KThCl3F2 [Pnma] by r²SCAN+rVV10 => cell volume per atom 21.5 Å^3/atom
SrPbO3 [R-3] by r²SCAN => theoretical density 7.15 g/cm^3, decomposition energy (negative if stable) 27 meV atom⁻¹, E_coh per atom 4.53 eV per atom [experiment: SrPbO3 (perovskite, Pnma): density = 7.828 g/cm³ (from unit-cell volume)]
MnFeO(PO4) [C2/c] by r²SCAN+U => cell volume per atom 11.5 Å^3/atom
Fe2Co2N [P4/mmm] by r²SCAN => total magnetic moment per atom 1.77 μ_B/atom